{"compound": "Ho3S4", "space_group": "Cmmm, #65", "method": "r2SCAN", "r2SCAN product λ⟨ω²⟩ of EPC constant and mean square phonon frequency [meV²]": 125, "logarithmic average phonon frequency ω_log [meV]": 17.2}